Simulation summary

FSG dielectric (SiOF) with [F] = 7 at.% (Si$_{36}$F$_{8}$O$_{68}$), one Xe atom, at one cell's lowest site, centred 3.17 Å from the nearest atom of the undisturbed glass, closest contact Xe to O 3.35 Å, at rest; r2SCAN+rVV10 (remark: the glass is a bond-switching model); net Bader charge of the xenon atom 0.04 e; maximum atomic displacement of the glass 0.19 Å; deformation energy of the glass 0.04 eV
SiO$_{2}$ in non-crystalline form, one Xe atom, at one cell's bottleneck, in a ring of 9 Si and 9 O atoms, centred 2.21 Å from the nearest atom of the undisturbed glass, closest contact Xe to O 2.81 Å, at the transition state; r2SCAN+rVV10 (remark: a learned potential made the glass); net Bader charge of the xenon atom 0.06 e; maximum atomic displacement of the glass 0.72 Å; deformation energy of the glass 1.39 eV